DFT results

At the PBEsol at r²SCAN's lattice level, a substitutional B impurity at the C site complexed with a substitutional B impurity at the Si site in zinc-blende silicon carbide (3C polytype, charge +1, C3v symmetry) (remark: may depend on the cell's size and k-points) shows an average B–C distance over 3 C neighbors of the defect B atom closest to C of 1.642 Å and an average B–Si distance over 3 Si neighbors of the defect B atom closest to Si of 1.957 Å.